Simulation summary

Calculations on tetragonal InNaO (space group P4/mmm) with PBEsol yield a mass density of 5.135 g/cm^3, a ⟨d$_{NN}$⟩ of 2.270 Å, a lattice parameter a of 3.346 Å, a lattice constant c of 4.444 Å and an average Na-site bond length (2 nearest neighbors) of 2.366 Å.
Calculations on cubic CuPt (space group Pm$\bar{3}$m) with PBE yield a mass density of 15.55 g/cm^3, a ⟨d$_{NN}$⟩ of 2.618 Å, a lattice parameter a of 3.023 Å and a d$_{min}$(Pt–any atom) of 2.618 Å. Experimentally, CuPt (hongshiite, R-3m) has a density of 15.75 g/cm³.
With PBE, we obtain for Co2PtPd (space group I4/mmm) a mass density of 13.01 g/cm^3, a ⟨d$_{NN}$⟩ of 2.658 Å, a lattice parameter a of 3.790 Å, a lattice constant c of 7.453 Å and an average Co-site bond length (12 nearest neighbors) of 2.665 Å.
Calculations on orthorhombic S$_{8}$VW$_{3}$ (space group Imm2) with PBE+D3(BJ) yield a mass density of 6.950 g/cm^3, a ⟨d$_{NN}$⟩ of 2.381 Å, a lattice parameter a of 3.151 Å, a b-axis lattice constant of 23.84 Å, a lattice constant c of 5.463 Å and an average V-site bond length (6 nearest neighbors) of 2.349 Å.